First-principles data

When the VNbTa3(100) surface (C2/m) (19.8 Å thick layer) is calculated with HSE12s (remark: doubtful: it includes the strain energy of another functional's geometry), the surface formation energy is 2.80 J/m^2.
We ran DFT (LDA) on the AlMoHf6(100) surface (I4/mmm) (11.3 Å thick layer) (remark: doubtful: it includes the strain energy of another functional's geometry) and found that its surface formation energy is 2.09 J/m^2.
We ran DFT-PBEsol on the In2Sr2O5(100) surface (C2/m) (4.8 Å thick layer) and found that its surface formation energy is 0.60 J/m^2.
When the ZnAgPS4(100) surface (I-4) (8.5 Å thick layer) is calculated with DFT (r2SCAN), the surface formation energy is 0.30 J/m^2.
We ran hybrid DFT (HSE06) on the CaSrBa2(110) surface (P4mm) (6.8 Å thick layer) (remark: doubtful: it includes the strain energy of another functional's geometry) and found that its surface formation energy is 0.34 J/m^2.
We ran SG4 on the BiZr(001) surface (P4/nmm) (6.3 Å thick layer) and found that its surface formation energy is 0.36 J/m^2.
When the NbTi(110) surface (P4/mmm) (14.5 Å thick layer) is calculated with DFT (r2SCAN), the surface formation energy is 2.14 J/m^2.
We ran MS-PBEl on the AgTaHf(110) surface (P4/nmm) (14.4 Å thick layer) (remark: doubtful: it includes the strain energy of another functional's geometry) and found that its surface formation energy is 1.82 J/m^2.
When the AlCu3(11-20) surface (P3m1) (4.0 Å thick layer) is calculated with PET-MAD-S 1.6 (machine-learned potential), the surface formation energy is 1.66 J/m^2.
When the La2STe2(100) surface (Cmc2_1) (9.0 Å thick layer) is calculated with DFT-PBEsol, the surface formation energy is 0.65 J/m^2.
When the NaO2Cl(110) surface (C2/c) (12.9 Å thick layer) is calculated with hybrid DFT (HSE06), the surface formation energy is 0.11 J/m^2.
We ran EAM (force field) on the W6Ti(11-20) surface (R-3) (11.8 Å thick layer) and found that its surface formation energy is 3.08 J/m^2.
We ran hybrid DFT (HSE06) on the Ga4PdSc5(101) surface (P4/mmm) (13.0 Å thick layer) (remark: doubtful: it includes the strain energy of another functional's geometry) and found that its surface formation energy is 1.53 J/m^2.
We ran DFT-PBEsol on the Pd2PtHf(100) surface (I4/mmm) (7.9 Å thick layer) and found that its surface formation energy is 2.25 J/m^2.
We ran EAM (force field) on the Ni5Fe4(100) surface (I4/mmm) (3.8 Å thick layer) and found that its surface formation energy is 2.02 J/m^2.
We ran r2SCAN+SOC on the Cd5SSeTe3(010) surface (Cm) (4.4 Å thick layer) (remark: doubtful: it includes the strain energy of another functional's geometry) and found that its surface formation energy is 0.25 J/m^2.